{"formula": "SnGe2O6", "sg": "C2", "xc": "rigid-ion Morse (force field)", "bulk modulus [GPa]": 40}
{"formula": "K5Sr2P3", "sg": "I4/mmm", "xc": "MACE-MPA-0+D3(BJ) (machine-learned potential)", "bulk modulus [GPa]": 25}
{"formula": "Sr4SeS3", "sg": "Pm-3m", "xc": "r2SCAN+D3(BJ)", "bulk modulus [GPa]": 52}
{"formula": "GaAl3As4", "sg": "Pm", "xc": "DFT (PBEsol)", "bulk modulus [GPa]": 72}
{"formula": "TiPt2S2Se4", "sg": "Cm", "xc": "PET-MAD-S 1.6+D3(BJ) (machine-learned potential)", "bulk modulus [GPa]": 40}
{"formula": "YScInN3", "sg": "I4mm", "xc": "SevenNet-l3i5 (machine-learned potential)", "bulk modulus [GPa]": 155}
{"formula": "Rb3NaMg4F12", "sg": "Im-3m", "xc": "SevenNet-0 (machine-learned potential)", "bulk modulus [GPa]": 65}
{"formula": "Mg3STe2", "sg": "C2/m", "xc": "PET-OMat-S (machine-learned potential)", "bulk modulus [GPa]": 53}
{"formula": "Sr2NF", "sg": "R-3m", "xc": "SevenNet-l3i5+D3(BJ) (machine-learned potential)", "bulk modulus [GPa]": 53}
{"formula": "InGa2Al2As5", "sg": "Cm", "xc": "SevenNet-l3i5 (machine-learned potential)", "bulk modulus [GPa]": 59}
{"formula": "TiPtSi2", "sg": "Pmn21", "xc": "MACE-MPA-0 (machine-learned potential)", "bulk modulus [GPa]": 147}
{"formula": "ZrGeSi2N4O2", "sg": "P1", "xc": "MACE-MPA-0 (machine-learned potential)", "bulk modulus [GPa]": 91}
{"formula": "ferroelectric LiTaO3", "xc": "DFT (r2SCAN)", "bulk modulus [GPa]": 134, "experiment": "bulk modulus 126.36 GPa (trigonal, 298 K, Hill average of measured adiabatic single-crystal elastic constants)"}
{"formula": "InBNSb", "sg": "P3m1", "xc": "PET-OMAD-S (machine-learned potential)", "bulk modulus [GPa]": 96}
{"formula": "CdZn4S5", "sg": "I-4m2", "xc": "PET-OMAD-S (machine-learned potential)", "bulk modulus [GPa]": 72}
{"formula": "B6AsP2Sb3", "sg": "P31m", "xc": "SevenNet-l3i5 (machine-learned potential)", "bulk modulus [GPa]": 140}
{"formula": "Cd4TeSe3", "sg": "P-43m", "xc": "PET-MAD-S 1.6+D3(BJ) (machine-learned potential)", "bulk modulus [GPa]": 47}
{"formula": "W2MoGeSi5", "sg": "Cm", "xc": "MACE-MPA-0 (machine-learned potential)", "bulk modulus [GPa]": 268}
{"formula": "Sn2GeN4", "sg": "P21/m", "xc": "DFT (PBEsol)", "bulk modulus [GPa]": 136}
{"formula": "K3RbNi2O4", "sg": "Amm2", "xc": "DFT (PBE)", "bulk modulus [GPa]": 26}
{"formula": "Al2AsSb", "sg": "Cm", "xc": "PBE+D4", "bulk modulus [GPa]": 62}
{"formula": "Hg2SSe", "sg": "P3m1", "xc": "PET-OMAD-S (machine-learned potential)", "bulk modulus [GPa]": 53}
{"formula": "KTlTiF6", "sg": "P3m1", "xc": "SevenNet-0 (machine-learned potential)", "bulk modulus [GPa]": 24}
{"formula": "Sn3Si4Ge7", "sg": "Cm", "xc": "MACE-MPA-0 (machine-learned potential)", "bulk modulus [GPa]": 61}